Computed values

compound; space group; functional; result; measured
Sc3Zr2Sb3; P6_3/mcm; r²SCAN+rVV10; "density 6.26 g/cm³; ΔE vs. competing phases -5 meV atom⁻¹; crystal binding energy relative to isolated atoms 5.07 eV per atom; electronic DOS g(EF) 0.47 per eV per atom"; -
LiCa3Sb; Cmcm; r2SCAN; "density 2.73 g/cm³; ΔE vs. competing phases 144 meV atom⁻¹; crystal binding energy relative to isolated atoms 2.60 eV per atom; electronic DOS g(EF) 0.56 per eV per atom"; -
Tm6CoTe2; P-62m; r2SCAN; "density 9.74 g/cm³; electronic DOS g(EF) 0.86 per eV per atom"; -
CdI2-type hafnium diselenide; -; optB86b-vdW; "density 7.49 g/cm³; ΔE vs. competing phases -164 meV atom⁻¹"; density 7.46 g/cm³
MgMn2(PO4)2F2; P-1; r²SCAN+U; "density 3.43 g/cm³; ΔE vs. competing phases 55 meV atom⁻¹"; -
Zr2TiN; P6_3/mmc; r2SCAN; "density 6.03 g/cm³; ΔE vs. competing phases 156 meV atom⁻¹; crystal binding energy relative to isolated atoms 6.13 eV per atom; electronic DOS g(EF) 0.66 per eV per atom"; -
Na4Au3Al; R3m; r2SCAN; "density 7.51 g/cm³; ΔE vs. competing phases 116 meV atom⁻¹; crystal binding energy relative to isolated atoms 2.51 eV per atom; electronic DOS g(EF) 0.41 per eV per atom"; -
AuSi; Pnma; r2SCAN; "density 9.92 g/cm³; ΔE vs. competing phases 132 meV atom⁻¹; crystal binding energy relative to isolated atoms 3.92 eV per atom; electronic DOS g(EF) 0.43 per eV per atom"; -